{"compound": "Fe2AuNi4", "space_group": "Imm2, no. 44", "method": "PBEsol", "volumetric mass density [g/cm3]": 11.05, "mean nearest-neighbour distance [Å]": 2.432, "cell parameter a [Å]": 2.574, "b lattice parameter [Å]": 3.522, "length of lattice vector c [Å]": 18.02, "mean distance between the gold site and the 12 closest atoms [Å]": 2.643}
{"compound": "Se2S", "space_group": "P21", "system": "-3.6% biaxial strain in the (001) plane, other dimensions held", "method": "DD-PBE0", "calculated band gap Eg [eV]": 2.35}
{"compound": "Y2Al3Si2", "space_group": "C2/m", "system": "-3.6% biaxial strain in the (100) plane, other dimensions held", "method": "LDA", "density of states N(E) averaged over approximately EF ± 0.2 eV [states/eV per atom]": 0.294}
{"compound": "KYHfTiO6", "space_group": "F-43m, no. 216", "system": "external pressure of 8 GPa", "method": "HSE06", "effective mass of electrons [m_0]": 0.49}
{"compound": "Y2Ga4ScAlN8", "space_group": "Amm2", "system": "-1% uniaxial strain along [001]", "method": "PBEsol", "median optical transition energy E_med [eV]": 5.788, "elastic strain energy [meV per atom]": 0.208, "uniaxial tensile stress (negative in compression) [GPa]": -0.458}
{"compound": "K2PdS2", "space_group": "Cmc2_1, no. 36", "method": "LDA", "effective mass of electrons [m_0]": 0.73}
{"compound": "ordered In0.5Ga0.25Al0.25As", "space_group": "P3m1, no. 156", "method": "PBEsol", "volumetric mass density [g/cm3]": 5.099, "mean nearest-neighbour distance [Å]": 2.518, "cell parameter a [Å]": 4.147, "length of lattice vector c [Å]": 13.69, "mean distance between the arsenic site and the 4 closest atoms [Å]": 2.550}
{"compound": "Sr2Pd3AgBi4", "space_group": "P-4m2, no. 115", "method": "LDA (VWN)", "density of states N(E) averaged over approximately EF ± 0.2 eV [states/eV per atom]": 0.417}
{"compound": "CrAu5", "space_group": "C2/m", "method": "optB88-vdW", "volume [Å^3/atom]": 17.6}
{"compound": "CaNiO2", "space_group": "P4/mmm", "method": "TPSS", "volume [Å^3/atom]": 11.4}
{"compound": "Mg5Ni6Al", "space_group": "Immm, no. 71", "system": "keeping the Mg5Pt6Al lattice", "method": "r2SCAN+rVV10", "density of states N(E) averaged over approximately EF ± 0.4 eV [states/eV per atom]": 0.459}
{"compound": "C14H16Cl2N2O6", "space_group": "P-1, no. 2", "method": "LDA", "remark": "doubtful", "harmonic average of the effective mass of holes over crystal directions [m_0]": 5.521}